At the PBE level, orthorhombic TlGaSeTe [Fmmm, orthorhombic] (+2% uniaxial strain parallel to [100]) shows a maximum first-shell bond length around thallium of 3.595 Å and a strain averaged over the two transverse directions of -0.456 %.
At the PBEsol level, orthorhombic NaTlZn2F6 [Pmm2, orthorhombic] shows a maximum first-shell bond length around thallium of 2.996 Å.
According to PBEsol, orthorhombic TlInSeTe [Ima2, orthorhombic] ((010)-plane biaxial strain: +2%) has a maximum first-shell bond length around thallium of 3.577 Å and an out-of-plane strain ε⊥ for the (010) orientation of -1.672 %.
According to PBEsol, orthorhombic TlGaPAs [Pmm2, orthorhombic] ((001)-plane biaxial strain: +0.75%) has a maximum first-shell bond length around thallium of 2.655 Å and an out-of-plane strain ε⊥ for the (001) orientation of -0.778 %.
According to PBE, triclinic CsTlAs2F12 [P-1, triclinic] ((001)-plane biaxial strain: -3.6%) has a maximum first-shell bond length around thallium of 3.201 Å and an out-of-plane strain ε⊥ for the (001) orientation of 3.537 %.
At the PBE level, monoclinic TlTi5Se8 [C2/m, monoclinic] (external pressure of 3 GPa) shows a maximum first-shell bond length around thallium of 3.518 Å and a relative volume change of -5.012 %.
According to PBEsol, orthorhombic Tl2Ga2SeTe3 [Fmm2, orthorhombic] (-1.5% uniaxial strain parallel to [100]) has a maximum first-shell bond length around thallium of 3.509 Å and a strain averaged over the two transverse directions of 0.436 %.